Computed values

## KFeSeS [C2]
r2SCAN+rVV10 results
magnetization M: 0.00 μB per atom

## K3Pu2SbTe6 [C2/m]
r2SCAN+rVV10 results
magnetization M: 0.00 μB per atom

## YbPu(BO3)2 [R-3]
DFT (r2SCAN) results
magnetization M: 0.40 μB per atom

## Ba4RhCu2Zn [P-6m2]
r2SCAN+rVV10 results
magnetization M: 0.00 μB per atom

## ScMnNi4 [F-43m]
DFT (r2SCAN) results
magnetization M: 0.94 μB per atom

## PuTcB4 [Pbam]
DFT (r2SCAN) results
magnetization M: 0.00 μB per atom

## ZrNiRh2 [P4/mmm]
DFT (r2SCAN) results
magnetization M: 0.25 μB per atom

## Fe6GaGe [P-6m2]
DFT (r2SCAN) results
magnetization M: 1.89 μB per atom

## EuY3S6 [P21/m]
DFT (r2SCAN) results
magnetization M: 0.62 μB per atom

## PaHCl2 [P63/mmc]
r2SCAN+rVV10 results
magnetization M: 0.50 μB per atom

## Zr3WMn8 [P1]
DFT (r2SCAN) results
magnetization M: 0.04 μB per atom

## Rb3RuF6 [P-1]
DFT (r2SCAN) results
magnetization M: 0.10 μB per atom